Crystal & Case & Method & Remark & Result \\
\hline
atomic H adsorbed on Al/Ni-terminated NiAl(110) precovered with 3.0 Me-amd per nm² & 1.64 nm² cell, Me-amd: N,N'-dimethylacetamidinate & RPBE//rev-vdW-DF2 & the same calculation in rev-vdW-DF2 missed its lab check on clean surfaces & E$_{form}$ (ref. H$_{2}$(g)) -0.23 eV \\
Ni(PF$_{3}$)(ads) on Ni$_{2}$Al$_{3}$(10$\bar{1}$1) with Al termination & - & r2SCAN+rVV10//rev-vdW-DF2 & the same calculation in rev-vdW-DF2 missed its lab check & formation energy relative to Ni(s), HF(g), PH$_{3}$(g) and H$_{2}$(g) -3.24 eV \\
interstitial H near the interface of HfO2/SiO2 on Si(001) & 2.8 Å into the amorphous SiO2 from interface 3, the second interface of SiO2 with HfO2, bonded to 1 O at charge +1, bonded to 1 Si at charge -1, Fermi level at the VBM of Si, against H2 molecules & HSE06 & one site in one model; not checked against measurements & formation energy (q = +1) -0.10 eV \\
HfNI$_{3}$* on Hf/N-terminated HfN(100) & - & RPBE//rev-vdW-DF2 & the same calculation in rev-vdW-DF2 missed its lab check & formation energy relative to Hf(s), HI(g), NH$_{3}$(g) and H$_{2}$(g) -6.55 eV \\
SiH$_{3}$SiH$_{2}$(ads) on F-precovered Mo(321) with an F areal density of 10.8 × 10^14 cm⁻² & 1.11 nm² surface supercell & rev-vdW-DF2 & this method missed its lab check on clean surfaces; an adsorbed state may be short-lived & formation energy w.r.t. SiH$_{4}$(g) + H$_{2}$(g) -0.92 eV \\
Ir(CH2CCH2)(CO)3 adsorbed on Ir(111) precovered with 6.2 CH3C per nm² & 1.61 nm² cell & RPBE//rev-vdW-DF2 & the same calculation in rev-vdW-DF2 missed its lab check on clean surfaces; an adsorbed state may be short-lived & formation energy relative to Ir(s), CH$_{4}$(g), H$_{2}$O(g) and H$_{2}$(g) 11.89 eV; ΔE$_{ads}$ relative to the clean surface (positive = weaker adsorption) 3.56 eV \\
one H₂O added to a-Ga-Zn-O (Ga:Zn = 1:2), either as a molecule or as 2 OH & at a site beside a void where it rests at charge 0 as two hydroxyls, with O bonded to Zn at 1.98 Å, Zn at 2.00 Å, Zn at 2.11 Å, and O bonded to Zn at 1.89 Å, Zn at 1.94 Å, Zn at 2.22 Å, Fermi level at the conduction band minimum, against water vapour & HISS & a learned potential made the glass; not checked against measurements, and a related check on crystals missed; without dispersion; one site in one model & defect formation energy, q = 0 -1.37 eV \\
HCO adsorbed on Rh(211) precovered with 1.7 (Cp) per nm² & 1.78 nm² cell & optB88-vdW//rev-vdW-DF2 & the same calculation in rev-vdW-DF2 missed its lab check on clean surfaces; the search may have missed a lower arrangement of the layer & E$_{f}$ [CH$_{4}$(g)/H$_{2}$O(g)/H$_{2}$(g) reference] 0.92 eV \\
CH$_{2}$CHCH/Si-terminated NiSi$_{2}$(111) with an O precoverage of 7.8 nm⁻² & 1.15 nm² surface supercell & optB88-vdW//rev-vdW-DF2 & the same calculation in rev-vdW-DF2 missed its lab check on clean surfaces; the surface itself rearranges; the layer rearranges into a lower form than its reference; the layer has a lower arrangement that the search missed; the search may have missed a lower arrangement of the layer; may include a further rebuilding of the surface & formation energy w.r.t. CH$_{4}$(g) + H$_{2}$(g) 3.63 eV; ΔE$_{ads}$ relative to the clean surface (positive = weaker adsorption) 0.99 eV \\
interstitial H near the polar-face SiO$_{2}$/4H-SiC interfaces, model 3 & 4.7 Å into the 4H-SiC from interface 2, the C face, (000-1), of 4H-SiC against SiO2, bonded to 1 C at charge +1, bonded to 3 Si at charge -1, Fermi level at the VBM of 4H-SiC, against H2 molecules & HSE06 & one site in one model; not checked against measurements & formation energy (q = +1) 0.63 eV; formation energy (q = 0) 3.00 eV; formation energy (q = -1) 4.31 eV \\
CH$_{3}$CH$_{2}$O(ads) on O-precovered Ru(0001) with an O areal density of 9.8 × 10^14 cm⁻² & 1.02 nm² surface supercell & r2SCAN+rVV10//rev-vdW-DF2 & the same calculation in rev-vdW-DF2 missed its lab check on clean surfaces & E$_{f}$ [CH$_{4}$(g)/H$_{2}$O(g)/H$_{2}$(g) reference] 1.08 eV; ΔE$_{ads}$ relative to the clean surface (positive = weaker adsorption) 0.35 eV \\
fluorine incorporated in place of oxygen in the amorphous InGaZnO$_{4}$ network & O site, originally CN = 3 with r(O–In) = 2.05, 2.06, 2.12 Å, E$_{C}$ − E$_{F}$ = 0, w.r.t. ½F$_{2}$ and ½O$_{2}$ & HISS & a learned potential made the glass; not checked against measurements; one site in one model; includes a lasting rearrangement of the glass & defect formation energy, q = -1 1.10 eV \\
near-interface Ga vacancy, Al$_{2}$O$_{3}$ on (110) In$_{0.5}$Ga$_{0.5}$As & 5.0 Å into the In0.5Ga0.5As from interface 1, the upper (110) face of In0.5Ga0.5As against Al2O3, at a site bonded to 4 As, Fermi level at the VBM of In0.5Ga0.5As, against α-Ga & r²SCAN & one site in one model; the defect moves or rebonds away from this site; not checked against measurements & formation energy (q = +1) 2.43 eV \\
oxygen vacancy near the interface of (110)-oriented GaAs with HfO$_{2}$ & 0.0 Å into the GaAs from interface 1, the upper (110) face of GaAs against HfO2, at a site bonded to 1 Ga + 1 Hf, Fermi level at the VBM of GaAs, against O2 molecules & HISS & one site in one model; not checked against measurements & formation energy (q = +2) 4.11 eV; formation energy (q = +1) 4.30 eV; formation energy (q = 0) 4.33 eV; formation energy (q = -1) 5.77 eV; formation energy (q = -2) 7.21 eV \\
WCl adsorbed on Si-terminated tetragonal WSi2(112) precovered with 14.5 O per nm² & 1.24 nm² cell & r2SCAN+rVV10//rev-vdW-DF2 & the same calculation in rev-vdW-DF2 missed its lab check on clean surfaces; the surface itself rearranges; the layer rearranges into a higher form than its reference, and a lower one may exist; the layer has a lower arrangement that the search missed; may include a further rebuilding of the surface & formation energy referenced to solid W and gas-phase HCl and H$_{2}$ 0.18 eV; ΔE$_{ads}$ relative to the clean surface (positive = weaker adsorption) 1.33 eV \\
an O vacancy holding one H in amorphous In-Al-Zn oxide (In:Al:Zn = 3:1:2) & mean over sites, Fermi level at the conduction band minimum, against ½O2 and ½H2 & DD-PBE0 & a learned potential made the glass; not checked against measurements & defect formation energy, q = +1 3.60 eV \\
In vacancy near the interface of HfO$_{2}$ on In-terminated InAs(001) & 3.5 Å into the InAs from interface 2, the lower cation-terminated (001) face of InAs against HfO2, at a site bonded to 4 As, Fermi level at the VBM of InAs, against tetragonal In & HSE06 & one site in one model; not converged with the cell's size; a hybrid's energy for a metal is a doubtful reference; not checked against measurements & formation energy (q = -1) 3.15 eV \\
oxygen interstitial close to the amorphous ZrO$_{2}$/amorphous SiO$_{2}$ interface & site in a-ZrO$_{2}$ at 0.6 Å from interface no. 1, bound to 2 O in the +2 state and to 2 Si plus 1 Zr in the -2 state, Fermi energy at the a-ZrO$_{2}$ valence band edge, vs. O$_{2}$ molecules & r²SCAN & one site in one model; includes a wider rearrangement of the stack; the defect moves or rebonds away from this site; not converged with the cell's size; an unsure charge correction; its depth differs with its charge; not checked against measurements & formation energy (q = -2) 2.09 eV \\
PtO(cod) adsorbed on Pt(111) & cod: 1,5-cyclooctadiene & RPBE//rev-vdW-DF2 & the same calculation in rev-vdW-DF2 missed its lab check & formation energy relative to Pt(s), CH$_{4}$(g), H$_{2}$O(g) and H$_{2}$(g) 10.26 eV \\
CHC(C)NH2 adsorbed on Co/Si-terminated CoSi2(110) & - & rev-vdW-DF2 & this method missed its lab check & E$_{f}$ [CH$_{4}$(g)/NH$_{3}$(g)/H$_{2}$(g) reference] 3.78 eV \\
In vacancy near the interface of Al$_{2}$O$_{3}$ on In-terminated InP(001) & 1.2 Å into the InP from interface 1, the upper cation-terminated (001) face of InP against Al2O3, at a site bonded to 2 O + 2 P, Fermi level at the VBM of InP, against tetragonal In & HISS & one site in one model; the defect moves or rebonds away from this site; a hybrid's energy for a metal is a doubtful reference; not checked against measurements & formation energy (q = 0) 2.73 eV \\
hydrogen interstitial close to the amorphous ZrO$_{2}$/amorphous Al$_{2}$O$_{3}$ interface & site in a-Al$_{2}$O$_{3}$ at 0.3 Å from interface no. 2, bound to 1 O in the +1 state and to 2 Zr in the -1 state, Fermi energy at the a-ZrO$_{2}$ valence band edge, vs. H$_{2}$ molecules & r²SCAN & one site in one model; the H stays a proton, with its electrons on the stack's own atoms; not checked against measurements & formation energy (q = 0) 2.14 eV \\
SiHCl2 adsorbed on Si-terminated MnP-type RhSi(011) (axes b < a < c) precovered with 4.4 CH2CHCH2 per nm² & 1.58 nm² surface supercell & optB88-vdW//rev-vdW-DF2 & the same calculation in rev-vdW-DF2 missed its lab check on clean surfaces; the layer rearranges into a higher form than its reference, and a lower one may exist & E$_{f}$ [HCl(g)/SiH$_{4}$(g)/H$_{2}$(g) reference] -1.93 eV \\
SiFI* on Si/Ti-terminated Ti$_{5}$Si$_{3}$(0001) & - & optB88-vdW//rev-vdW-DF2 & the same calculation in rev-vdW-DF2 missed its lab check; the program warned about an electronic state & E$_{f}$ (vs. HF(g), SiH$_{4}$(g), HI(g), H$_{2}$(g)) -3.90 eV \\
Ti(CH3)Cp2 adsorbed on Si-terminated TiSi(210) (axes b < c < a) & - & optB88-vdW//rev-vdW-DF2 & the same calculation in rev-vdW-DF2 missed its lab check & formation energy referenced to solid Ti and gas-phase CH$_{4}$ and H$_{2}$ 9.26 eV \\
Al(CH3)2 adsorbed on Al/Ir-terminated IrAl(110) precovered with 2.9 CH2CHCH2 per nm² & 1.02 nm² cell & RPBE//rev-vdW-DF2 & the same calculation in rev-vdW-DF2 missed its lab check on clean surfaces & formation energy referenced to solid Al and gas-phase CH$_{4}$ and H$_{2}$ 0.59 eV; ΔE$_{ads}$ relative to the clean surface (positive = weaker adsorption) 0.33 eV \\
SiH2CH3 adsorbed on Co/Si-terminated CoSi(100) precovered with 0.6 iPr-dad per nm² & 1.56 nm² cell, iPr-dad: 1,4-diisopropyl-1,4-diazabutadiene & RPBE//rev-vdW-DF2 & the same calculation in rev-vdW-DF2 missed its lab check on clean surfaces & E$_{f}$ [CH$_{4}$(g)/SiH$_{4}$(g)/H$_{2}$(g) reference] -0.28 eV \\
an As vacancy near the interface of pseudomorphic In0.5Al0.5As on In0.5Ga0.5As(001) & 2.2 Å into the In0.5Al0.5As from interface 1, at a site bonded to 2 Al + 2 In, Fermi level at the VBM of In0.5Ga0.5As, against grey As & r²SCAN & one site in one model; not checked against measurements & formation energy (q = +3) 3.86 eV; formation energy (q = +1) 2.77 eV; formation energy (q = 0) 3.35 eV; formation energy (q = -1) 3.83 eV \\
Ir(CO) adsorbed on an IrSi(011) slab (axes b < a < c), Si-terminated and precovered with 15.3 Si per nm² & 1.57 nm² surface supercell & RPBE//rev-vdW-DF2 & the same calculation in rev-vdW-DF2 missed its lab check on clean surfaces; the surface itself rearranges; the layer rearranges into a lower form than its reference; an adsorbed state may be short-lived; the layer is metastable & formation energy relative to Ir(s), CH$_{4}$(g), H$_{2}$O(g) and H$_{2}$(g) 0.58 eV; ΔE$_{ads}$ relative to the clean surface (positive = weaker adsorption) -1.03 eV \\
self-trapped holes (a peroxide at charge +2) in amorphous Ga-Zn oxide (Ga:Zn = 1:5) & on atoms within a few Å of an O at the valence-band top, original O–Zn bond lengths 1.90, 1.98, 1.98, 2.01 Å, E$_{F}$ at the conduction band bottom, relative to the defect-free film & HISS & a learned potential made the glass; not checked against measurements, and a related check on crystals missed; a single hole may be bound too weakly; one site in one model; includes a lasting rearrangement of the glass & defect formation energy, q = +1 2.73 eV \\
Al(CH$_{3}$)$_{2}$ adsorbed on the Al-terminated (100) face of RuAl after preadsorption of 11.2 CO species per nm² & 1.07 nm² surface supercell & RPBE//rev-vdW-DF2 & the same calculation in rev-vdW-DF2 missed its lab check on clean surfaces; the layer rearranges into a higher form than its reference, and a lower one may exist; an adsorbed state may be short-lived & formation energy referenced to solid Al and gas-phase CH$_{4}$ and H$_{2}$ 4.10 eV \\
H interstitial near the interface of a-SiO$_{2}$ and the (010) face of β-phase Ga$_{2}$O$_{3}$ & 0.0 Å into the β-Ga2O3 from interface 2, bonded to 1 O at charge +1, bonded to 1 Ga at charge -1, Fermi level at the VBM of β-Ga2O3, against H2 molecules & HISS & one site in one model; the H stays a proton, with its electrons on the stack's own atoms; not checked against measurements & formation energy (q = 0) -0.58 eV \\